Simulation summary

GeO$_3$Sn in No. 148 was studied in r2SCAN+rVV10, where its bulk modulus equals 48 GPa.